- AgCs4Sb2Cl12 (P4/mmm), (101) surface: DFT (r2SCAN) work function φ 5.41 eV
- Mn2Al3 (P4132), (110) surface: DFT (r2SCAN) work function φ 4.25 eV
- ScNi2Pd4 (P21/m), (001) surface: DFT (r2SCAN) work function φ 4.72 eV
- Fe3WP2 (Pmn21), (110) surface: DFT (r2SCAN) work function φ 4.38 eV
- VTi3Li2N6 (C2/m), (10-1) surface: DFT-PBEsol work function φ 3.83 eV
- ordered FeAs0.5P0.5 (P21/m), (011) surface: DFT-PBEsol work function φ 5.04 eV
- WZrN2 (P21/m), (111) surface: DFT (r2SCAN) work function φ 2.72 eV
- ScNiBe2 (R-3m), (01-12) surface, no spin: DFT (r2SCAN) work function φ 3.68 eV
- PdFe3Ba2As4 (Ibam), (010) surface: DFT (r2SCAN) work function φ 1.88 eV
- BaSnGe (P-3m1), (01-12) surface: DFT (r2SCAN) work function φ 3.53 eV
- CaMgAg2Bi2 (P21/m), (101) surface: r2SCAN+rVV10 work function φ 3.66 eV
- CoMnPaSi2 (P4/nmm), (102) surface: DFT (r2SCAN) work function φ 4.02 eV
- PdMn3 (R-3m), (10-11) surface: DFT (r2SCAN) work function φ 4.10 eV
- Al4CuNi3 (P4/mmm), (103) surface, spin-restricted: DFT (r2SCAN) work function φ 4.64 eV
- ordered CrTe0.5Se0.5 (P-6m2), (11-24) surface: DFT (r2SCAN) work function φ 4.20 eV
- SnInMn2Ti4 (P-4m2), (112) surface: DFT (r2SCAN) work function φ 4.41 eV